At the r2SCAN meta-GGA level, tetragonal LaIrAl$_4$Si$_2$ [P4/mmm, no. 123] shows a ⟨V$_{Bader}$⟩(La) of 21.9 Å³, a ⟨V$_{Bader}$⟩(Ir) of 40.8 Å³, a ⟨V$_{Bader}$⟩(Al) of 7.4 Å³ and a ⟨V$_{Bader}$⟩(Si) of 27.0 Å³.

According to r2SCAN meta-GGA, Mg7Pd2Zn2 [C2/m] has a ⟨V$_{Bader}$⟩(Mg) of 8.0 Å³, a ⟨V$_{Bader}$⟩(Pd) of 42.3 Å³ and a ⟨V$_{Bader}$⟩(Zn) of 29.8 Å³.

According to r2SCAN meta-GGA, tetragonal Cu$_{12}$Au$_3$Ga [P4/mmm, no. 123] has a ⟨V$_{Bader}$⟩(Cu) of 11.5 Å³, a ⟨V$_{Bader}$⟩(Au) of 18.1 Å³ and a ⟨V$_{Bader}$⟩(Ga) of 12.8 Å³.

At the r2SCAN meta-GGA level, rhombohedral ScMg$_2$Cu$_9$ [R$\bar{3}$m, no. 166] shows a ⟨V$_{Bader}$⟩(Sc) of 11.8 Å³, a ⟨V$_{Bader}$⟩(Mg) of 6.2 Å³ and a ⟨V$_{Bader}$⟩(Cu) of 15.7 Å³.

According to r2SCAN meta-GGA, HfFeRuSn [F-43m] has a ⟨V$_{Bader}$⟩(Hf) of 12.8 Å³, a ⟨V$_{Bader}$⟩(Fe) of 14.0 Å³, a ⟨V$_{Bader}$⟩(Ru) of 19.1 Å³ and a ⟨V$_{Bader}$⟩(Sn) of 17.1 Å³.

At the r2SCAN meta-GGA level, cubic ScMgRhAu [F$\bar{4}$3m, no. 216] shows a ⟨V$_{Bader}$⟩(Sc) of 10.2 Å³, a ⟨V$_{Bader}$⟩(Mg) of 5.5 Å³, a ⟨V$_{Bader}$⟩(Rh) of 24.9 Å³ and a ⟨V$_{Bader}$⟩(Au) of 27.2 Å³.

At the r2SCAN meta-GGA level, tetragonal La$_2$Cu$_2$O$_2$SeS [P4mm, no. 99] shows a ⟨V$_{Bader}$⟩(La) of 19.2 Å³, a ⟨V$_{Bader}$⟩(Cu) of 13.2 Å³, a ⟨V$_{Bader}$⟩(O) of 13.0 Å³, a ⟨V$_{Bader}$⟩(Se) of 26.6 Å³ and a ⟨V$_{Bader}$⟩(S) of 22.9 Å³.

According to r2SCAN+rVV10, orthorhombic FrLi$_2$Bi [Pmmn, no. 59] has a ⟨V$_{Bader}$⟩(Fr) of 51.4 Å³, a ⟨V$_{Bader}$⟩(Li) of 4.6 Å³ and a ⟨V$_{Bader}$⟩(Bi) of 74.6 Å³.

According to r2SCAN meta-GGA, orthorhombic Sc$_3$PdO [Cmcm, no. 63] has a ⟨V$_{Bader}$⟩(Sc) of 12.2 Å³, a ⟨V$_{Bader}$⟩(Pd) of 31.7 Å³ and a ⟨V$_{Bader}$⟩(O) of 12.8 Å³.

According to r2SCAN meta-GGA, Zr2TiPd3 [Cmmm] has a ⟨V$_{Bader}$⟩(Zr) of 15.3 Å³, a ⟨V$_{Bader}$⟩(Ti) of 9.9 Å³ and a ⟨V$_{Bader}$⟩(Pd) of 21.9 Å³.

At the r2SCAN meta-GGA level, trigonal SrPd(PO$_4$)$_2$ [P$\bar{3}$, no. 147] shows a ⟨V$_{Bader}$⟩(Sr) of 17.2 Å³, a ⟨V$_{Bader}$⟩(Pd) of 10.6 Å³, a ⟨V$_{Bader}$⟩(P) of 2.9 Å³ and a ⟨V$_{Bader}$⟩(O) of 13.9 Å³.

At the r2SCAN meta-GGA level, orthorhombic Ca$_8$Zn$_2$In [Imm2, no. 44] shows a ⟨V$_{Bader}$⟩(Ca) of 19.8 Å³, a ⟨V$_{Bader}$⟩(Zn) of 65.0 Å³ and a ⟨V$_{Bader}$⟩(In) of 68.2 Å³.